First-principles data

We ran r²SCAN+rVV10 on RaPb₃ [Pm3̄m] and found that its E_form is -0.4 eV atom⁻¹. When LiAgF₆ [R3̄] is calculated with a fit to the RPA's screening (on r²SCAN's bands), the inverse screening length is 1.32 Å⁻¹. We ran r²SCAN+U on cerium(IV) germanate (CeGeO₄) [I4₁/a] and found that its D_calc is 6.35 g/cc and its energy relative to competing phases is 22 meV atom⁻¹. When the (103) surface of ZrNbGe [Pnma] is calculated with r2SCAN, the γ_surf is 2.2 J m⁻². When the (111) surface plane of PaSi [Cmcm] is calculated with r2SCAN, the work function φ is 3.6 eV. We ran HSE06 defect energies in mass action on aluminum-doped 4H-SiC with a doping concentration of 10^17 cm⁻³, annealed at 1200 °C after growth at 1400 °C, an anion share of 0.5 and a hydrogen pressure of 10^−1 bar (remark: hydrogen from H2 or its compound with the anion, whichever gives it the lower chemical potential) and found that its log₁₀ of the free-hole density nh in cm⁻³ is 16.39 and its dopant supersaturation is -1.23 eV. When K₂VO₂(PO₄) [Cc] is calculated with PBEsol, the E_form is -2.4 eV atom⁻¹. We ran r2SCAN on PrSmThAl₄ [Pmmn] (remark: 4f moments left out) and found that its maximum local magnetic moment is 0.19 μ_B, its volume magnetization μ0M is 0.07 T, its absolute DOS spin polarization at EF is 37 % and its min(E_non-FM) − EFM is 22 meV per magnetic atom. Measurements on RbOH (P21/m) find a formation enthalpy of -98.9 kcal/mol (298 K). When RbOH [Pnma] is calculated with r2SCAN, the E_form is -1.4 eV atom⁻¹. When zinc-doped GaSb containing 40 mol% AlSb, with a dopant concentration of 10^19.35 cm⁻³, after growth in 10^−4 bar of hydrogen at 695 °C and anion share 0.75 followed by annealing at 350 °C is calculated with r²SCAN (remark: in holes, at the solubility limit), the doping limit in cm⁻³ (log10) is 20.73. We ran r2SCAN on SrCa₂Bi₂ [P3̄m1] and found that its mean atomic volume is 38 Å3/atom. We ran r²SCAN ΔSCF with a full core hole on the Si–O–Si dimer capped by H₃CO– on the left and –SH on the right under +1.5% applied strain and found that its O 1s CLS is -0.04 eV and its Si 2p chemical shift for the right-hand atom is 1.33 eV. We ran r²SCAN on WSe₂:Nb ([Nb] = 10^20.1 cm⁻³, growth temperature 1100 °C, anion share 0.6) and found that its log₁₀ of the free-hole density nh in cm⁻³ is 20.10, its acceptor energy level is 0.0823 eV, its log₁₀ solid solubility (cm⁻³) is 21.08 and its dopant supersaturation is -0.617 eV. When Ti₂CuCd [P4mm] is calculated with r2SCAN, the E_form is -0.1 eV atom⁻¹. We ran PBEsol on ⅔ Sb + ⅓ H on Si(111) at +1.4% strain and found that its ΔE of the grafting reaction is -0.530 eV per site. When scheelite-type SrZnF₄ is calculated with TASK, the calculated min. direct gap minus Eg (TASK mGGA) is 0.00 eV.